First-principles data

## Sc4S4TeSe in C2/m
DFT (PBEsol) results
frequency of the lowest Γ-point optical mode (negative values denote imaginary frequencies): 21.71 cm^-1

## LiAgAl2Te4 in I-4
PET-OMAD-S (machine-learned potential) results
frequency of the lowest Γ-point optical mode (negative values denote imaginary frequencies): 37.02 cm^-1

## HfZr4 in Immm, ε_biax = +2% in the (010) plane, all other strains zero
PET-MAD-S 1.6 (machine-learned potential) results
frequency of the lowest Γ-point optical mode (negative values denote imaginary frequencies): 72.13 cm^-1

## L12 TiPt3 in Pm-3m
r2SCAN meta-GGA results
frequency of the lowest Γ-point optical mode (negative values denote imaginary frequencies): 100.6 cm^-1